Computed values

formula; system; theory; remark; ²⁵Mg Fermi contact term a_iso [MHz]; anisotropic ²⁵Mg hyperfine coupling constant b (A∥ = a + 2b) [MHz]
rock-salt magnesium oxide; interstitial H neighboring a Na-for-Mg substitution, charge -1, spin 1/2, about C3v symmetry, nucleus: Mg with 6 O at 1.98 to 2.12 Å, 3.53 Å from the atom with the most spin, mean of 3 alike; DD-PBE0 on HSE06 geometries; "this charge is never the stable one; the isotropic part lacks core polarization"; -0.77; -0.17